PBEsol predicts that tetragonal Sc₅Au₄In(1 0 1) surface (space group P4/mmm) (d_slab = 9.9 Å) has a surface energy of 1.5 J/m2.
PBEsol gives germanium at the silicon position in tetragonal YMo₂Si₂C (space group P4/mmm) (substituted fraction x = 1/16) a density of states within about 0.4 eV of the Fermi level of 0.536 states/eV per atom.
optPBE-vdW gives rhombohedral Sr₂Ca₂Zn₃ (space group R3̄m) a density of states within about 0.2 eV of the Fermi level of 0.803 states/eV per atom.
r²SCAN predicts that aluminum at the cobalt position (site 3 of 3) in rhombohedral Co₃TeO₆ (space group R3) (substituted fraction x = 1/12) (remark: not the ground state) has a density of states within about 0.4 eV of the Fermi level of 0.141 states/eV per atom, a spin polarisation near the Fermi level of -77.39 %, a net spin moment of the cell of 32.28 μB and a largest spin moment on one atom of 2.666 μB.